First-principles data

## Fe3InSn2 (P6/mmm)
DFT-HSE06 results
remark: not the ground state; doubtful
Voigt–Reuss–Hill shear modulus: 46.77 GPa
aggregate Young's modulus Y (VRH): 115.5 GPa
C11: 155.0 GPa
C12: 49.62 GPa
C13: 20.01 GPa
C33: 165.4 GPa

## ZrScY (#156)
SevenNet-l3i5 (machine-learned potential) results
Voigt–Reuss–Hill shear modulus: 21.50 GPa
aggregate Young's modulus Y (VRH): 57.99 GPa
C11: 102.2 GPa
C12: 50.19 GPa
C13: 40.92 GPa
C33: 106.7 GPa